- reaction tmm* + O* → CH2C(CH)CH2* + OH* on Mo(111), tmm: trimethylenemethane: rev-vdW-DF2 (remark: not checked against measurements) reaction energy (each species adsorbed separately) 0.62 eV
- amorphous LaAlO3 network, reaction La-O + H2O → La-OH + H-O of one molecule with one La-O bond, reaction at one typical 2.48 Å bond, where the attacked La has 8 O ligands and the departing O binds 4 La at 94°, 98° and 147° to that bond: PBE0-D3(BJ) on r2SCAN+rVV10 geometries (remark: the same calculation in r2SCAN+rVV10 missed its lab check on reaction energies; a learned potential made the glass; other bonds change too; the search is unsure in glasses with a metal; the attacked bond doesn't fully break) reaction energy (from the free gas and the empty glass, negative if favourable) -0.43 eV